Calculations on MgSnAsSb (R3m, No. 160) with PBEsol+D3(BJ) (remark: doubtful: it includes the strain energy of another functional's geometry) yield an enthalpy of formation of -0.13 eV atom⁻¹. With MS2, we obtain for Sn₂Ge₅C (Cmm2, No. 35) (remark: doubtful: it includes the strain energy of another functional's geometry) an enthalpy of formation of 0.37 eV atom⁻¹. With RPA@r²SCAN, we obtain for ScTeH (P-6m2) an enthalpy of formation of -1.03 eV atom⁻¹. Calculations on InAg₆Al (P4/mmm, No. 123) with HSE06 (remark: doubtful: it includes the strain energy of another functional's geometry) yield an enthalpy of formation of -0.05 eV atom⁻¹.